{"formula": "Mg1 Pb1 Sn1 Te3", "sg": "C2/c", "case": "ordered C2 structure with 71% unlike-atom pairs", "xc": "DFT (PBEsol)", "remark": "doubtful", "mean electron mass [electron masses]": 0.21}
{"formula": "C6H4BClF3NO2", "sg": "C2/c", "xc": "DFT-LDA", "remark": "doubtful", "mean electron mass [electron masses]": 5.99}
{"formula": "In2 N5 Sc2 Y1", "sg": "R3m", "case": "uniaxial strain ∥ [0001]: +1.5%", "xc": "r2SCAN meta-GGA", "mean electron mass [electron masses]": 0.41}
{"formula": "Al5 As7 Ga2", "sg": "R3m", "xc": "DFT (PBEsol)", "mean electron mass [electron masses]": 0.08}
{"formula": "chalcopyrite ZnGeP2", "case": "(110)-plane biaxial strain: -1.5%", "xc": "r2SCAN meta-GGA", "mean electron mass [electron masses]": 0.38}
{"formula": "Rb2 Sn1 Te4 Zn1", "sg": "I-42m", "case": "uniaxial strain ∥ [001]: -0.5%", "xc": "r2SCAN meta-GGA", "mean electron mass [electron masses]": 0.36}
{"formula": "Mg2ZnHgSSe3", "sg": "Pm", "case": "at 1 GPa", "xc": "HSE06 hybrid DFT", "mean electron mass [electron masses]": 0.15}
{"formula": "C5H4N2O2", "sg": "P21/m", "case": "-3% uniaxial strain along [010], other dimensions held", "xc": "HSE06+D3", "remark": "doubtful", "mean electron mass [electron masses]": 2.71}
{"formula": "RbKSrCr2O8", "sg": "R3m", "xc": "HLE16", "remark": "doubtful", "mean electron mass [electron masses]": 5.04}
{"formula": "ordered Ga0.5Al0.5N", "sg": "Cm", "xc": "DFT (PBEsol)", "mean electron mass [electron masses]": 0.24}
{"formula": "As3 Ga4 In1 P2", "sg": "Imm2", "xc": "DFT (PBEsol)", "mean electron mass [electron masses]": 0.04}
{"formula": "ordered GeSe0.75Te0.25", "sg": "Pm", "xc": "rev-vdW-DF2", "mean electron mass [electron masses]": 0.23}
{"formula": "Al3GaSe6", "sg": "Cm", "case": "+3% biaxial strain in the (001) plane, other dimensions held", "xc": "r2SCAN meta-GGA", "remark": "doubtful", "mean electron mass [electron masses]": 0.33}
{"formula": "Y2Ag2HfZrS8", "sg": "C2/m", "xc": "DFT (PBEsol)", "mean electron mass [electron masses]": 0.32}
{"formula": "Ba3 Ge2 O6 Sr1", "sg": "P-3m1", "case": "(10-10)-plane biaxial strain: -2%", "xc": "rev-vdW-DF2", "remark": "doubtful", "mean electron mass [electron masses]": 1.18}
{"formula": "Ge2SSe", "sg": "Pmn21", "case": "+1.6% biaxial strain in the (010) plane, other dimensions held", "xc": "DFT-LDA", "remark": "doubtful: it relaxed to a cell whose proportions differ from the given one's by over 8%", "mean electron mass [electron masses]": 0.20}
{"formula": "Hg1 Li2 S2 Sn1 Te2", "sg": "C2", "xc": "r2SCAN meta-GGA", "remark": "doubtful", "mean electron mass [electron masses]": 0.28}
{"formula": "Mg1 O3 Ti1", "sg": "P4mm", "case": "at the lattice parameters of MgHfO3", "xc": "DFT (PBEsol)", "remark": "doubtful", "mean electron mass [electron masses]": 0.94}
{"formula": "B1 Ga1 N2", "sg": "P-4m2", "case": "uniaxial strain ∥ [110]: +1%", "xc": "SCAN", "remark": "doubtful: the result may have an error that comes from the set-up or the analysis", "mean electron mass [electron masses]": 0.45}
{"formula": "C2 Hg1 N2 Se2", "sg": "P2_1/c", "case": "uniaxial strain ∥ [010]: -1%", "xc": "rVV10", "mean electron mass [electron masses]": 0.97}
{"formula": "thortveitite (Sc2Si2O7)", "sg": "C2/m", "case": "at 2.5 GPa", "xc": "HLE17", "mean electron mass [electron masses]": 2.87}
{"formula": "As7 Ga6 In1", "sg": "R3", "case": "at the lattice parameters of InGa6P7", "xc": "r2SCAN meta-GGA", "mean electron mass [electron masses]": 0.36}
{"formula": "Ge2 Se3 Sn2 Te1", "sg": "P4mm", "xc": "r2SCAN meta-GGA", "mean electron mass [electron masses]": 0.24}
{"formula": "Br6 Ca2 K1 Tl1", "sg": "R3", "xc": "AM05", "mean electron mass [electron masses]": 0.79}